First-principles data

formula; space group; case; theory; result; observed
Nd2ZnTiO6; P4/mmm; -; rigid-ion Morse (force field); "C44 78.59 GPa; ν_VRH 0.262; longitudinal acoustic velocity (polycrystalline average) 6.257 km/s; transverse sound velocity v_t of the polycrystalline aggregate 3.553 km/s; Θ_D (elastic) 509.1 K"; -
AlB2-type YB2; -; -1.5% [1-100] uniaxial strain; DFT-PBEsol; lowest optical-branch frequency at the BZ center (negative for an imaginary mode) 356.6 cm-1; -
Mo3Ni; Pm-3m; -; DFT-PBE; "density of states N(E) averaged over approximately E_F ± 0.2 eV 0.811 states/eV per atom; mean Fermi velocity ⟨v_F⟩ 5.383 10⁵ m/s"; -
CuGaW2O8; P2; -1.5% biaxial strain in the (001) plane; MACE-MPA-0 (machine-learned potential); "energy difference ΔE with respect to the unstrained lattice 3.432 meV atom⁻¹; mean in-plane stress σ_∥ (positive = tensile) -3.242 GPa"; -
K3As; P6_3/mmc; -; DFT (LDA); "ρ 2.341 g/cm^3; average distance from each atom to its closest neighbor 3.272 Å; lattice constant a 5.626 Å; c 9.952 Å; avg. NN distance at the As site (5 neighbors) 3.267 Å"; density = 2.14 g/cm³ (hexagonal, calculated density), a = 5.782, c = 10.222 Å (Na3As type)
TaNbW2C4; P2/m; (100) biaxial strain, ε = -1%; DFT (r2SCAN); "longest W bond length in the first coordination shell 2.192 Å; ε_zz (z normal to the (100) plane) 0.876 %"; -
SrCl2; Pnnm; at the lattice parameters of CaCl2; optB88-vdW; lowest optical-branch frequency at the BZ center (negative for an imaginary mode) -37.37 cm-1; -
ZnSnO3; R32; -; DFT-PBE; formation energy from the elements -1.53 eV/atom; -